DFT results

| compound | space group | theory | remark | energy of mixing from Sn3GeTe4 and Sn3GeSe4 in the P4/mmm structure [meV/atom] |
|---|---|---|---|---|
| Ge2Se7Sn6Te | I4/mmm, No. 139 | DFT-LDA | doubtful: it includes the strain energy of another functional's geometry | -1.433 |